Simulation summary

## amorphous InGaZnO4 (a-InGaZnO4), Ga atom (bonded to 4 O; 3.84 Å from the defect) at an O vacancy holding one H (charge +1; as H on metal; the missing O was bonded to 1 Ga and 2 Zn; nearest metals Zn at 1.8 Å, Zn at 2.6 Å, Ga at 3.5 Å, Zn at 3.6 Å and Zn at 3.6 Å)
r2SCAN meta-GGA results
remark: not checked against measurements; a learned potential made the glass; includes a lasting rearrangement of the glass; without the cell's charged background, about 0.2 eV higher per unit of positive charge; with the core hole its sign may differ
Ga 1s XPS binding energy shift (initial-state approximation) referenced to the mean of all Ga sites in the defect-free film: -0.23 eV
Ga 1s BE shift (initial state only, same atom, defective minus pristine): -0.20 eV